Simulation summary

r2SCAN meta-GGA predicts that trigonal Rb2KNb3O9 (P3m1) has a ΔH_mix relative to KNbO3 (R3m) and RbNbO3 (R3m) of 2.347 meV atom⁻¹.